Calculated properties

crystal; system; functional; remark; result
O3 on an amorphous SiO2 film surface with [OH] = 4.1 nm⁻²; adsorbed as the whole molecule, 0.69 per square nanometre; r2SCAN+rVV10; "one small patch, and a learned potential made the glass; the surface is metastable, as it has a lower form"; "shortest O-H···O hydrogen bond length, from surface H to acceptor O 2.08 Å; largest O-O bond length change upon adsorption 0.010 Å"
H2O on a β-Si3N4(0001) substrate with NH2 and NH areal densities of 6.0 and 6.0 nm⁻², respectively; adsorbed as the whole molecule, 0.67 per square nanometre; r2SCAN+rVV10; -; "shortest H-bond distance r(H···N), adsorbate O-H donor 1.89 Å; largest change in O–H bond distance upon adsorption 0.020 Å"
N,N'-diisopropylformamidine adsorbed on hydroxylated α-Al2O3(0001), with 15.3 bridging OH per nm²; adsorbed as the whole molecule, 0.73 per square nanometre; r2SCAN+rVV10; -; "closest H···N hydrogen-bonding contact, surface O-H as donor 1.81 Å; largest change in N–H bond distance upon adsorption 0.021 Å; largest change in C–N bond distance upon adsorption -0.012 Å; largest C-C bond length change upon adsorption 0.010 Å"